Calculated properties

An In atom (neighbours O at 2.05, 2.20 and 2.20 Å; nearest metal Zn at 2.90 Å; 2.78 Å from the defect) with the most spin in its sphere at an O vacancy holding one H (charge 0; as H on metal; the missing O was bonded to 3 In and 1 Ga; nearest metals Ga at 1.8 Å, In at 2.3 Å, In at 2.5 Å, In at 2.8 Å and In at 3.5 Å) in amorphous 10:1:1 indium-gallium-zinc oxide was studied in LAK on r2SCAN geometries (remark: a learned potential made the glass; it may ionize in a larger cell; this form is never the stable one in HSE06), where its N_s↑ − N_s↓ in the atom's PAW sphere equals 0.221 electrons, its n_p↑ − n_p↓ within the atomic PAW sphere equals 0.094 electrons and its n_d↑ − n_d↓ in the atom's PAW sphere equals -0.005 electrons. C on Si's site next to C on Si's site in beta-Si3N4 [P63/m] (net spin 1 μB at charge -1 and 0 μB at charge -2, in a metastable form at charge -2) was studied in DFT (r2SCAN) (remark: one charge is never the lowest (negative U); such energies were too low in their lab check), where its classical (Franck-Condon) emission energy for radiative electron capture at charge -1 equals 0.37 eV, its optical ionization energy (vertical) for electron detrapping from charge -2 equals 2.05 eV, its vertical emission energy for radiative capture of a hole by the defect in charge state -2 equals 2.94 eV and its vertical hole photoionization energy of the defect in charge state -1 equals 4.62 eV.